formula  space group  system  method  remark  result
orthorhombic WTi3O8  Cmmm  -  DFT (r2SCAN)  doubtful: it includes the strain energy of another functional's geometry  formation energy -3.01 eV per atom
tetragonal GaAl2P3  I-4m2  +2% equibiaxial strain in (100), other strain components zero  DFT-PBEsol  -  theoretical Eg (direct) 1.663 eV
hexagonal ScCrC2  P6_3/mmc  -  MS2  doubtful: it includes the strain energy of another functional's geometry  formation energy -0.29 eV per atom
orthorhombic BaSrHf2O6  Cmmm  -  hybrid DFT (HSE06)  -  theoretical energy band gap 5.14 eV